DFT results

PBE gives monoclinic Mn2P2As3Br2Cl (Cm, No. 8) (remark: doubtful: it includes the strain energy of another functional's geometry) a ΔEf of -0.2 eV per atom.
PET-OMAD-S (machine-learned potential) gives the (10-10) face of wurtzite BN (13.2 Å film) a surface formation energy of 2.3 J m-2.
r2SCAN gives trigonal Mn3CrTe4 (P-3m1, No. 164) (remark: not the ground state) a total magnetic moment per atom of 2.0 μB per atom.
PBEsol gives the (010) face of orthorhombic GeSiO4 (Cmmm, No. 65) (15.3 Å film) an ionisation energy of 7.7 eV.
r2SCAN gives 3R-CaSi2 (R-3m) (under -1.2% of biaxial strain in the (0001) plane) (remark: doubtful) an average DOS within approximately ±0.4 eV of the Fermi level of 0.169 states/eV per atom.
PBE+D3(BJ) predicts that the (11-20) face of wurtzite AlSb (4.4 Å film) has an EA of 3.8 eV. In the lab, AlSb (zincblende, F-43m) shows an electron affinity of 3.64 eV (298 K).
PBE gives Sb substituting for Sn (next to 3 Si and 1 Sn) in SiSn (P3m1) (1 in 12) an average DOS within approximately ±0.4 eV of the Fermi level of 0.238 states/eV per atom.
PBEsol predicts that a neutral V_Ca center in tetragonal Co2CaP2 (I4/mmm, No. 139) (25-atom cell, from the pure elements) has a defect formation enthalpy ΔHf of 3.2 eV.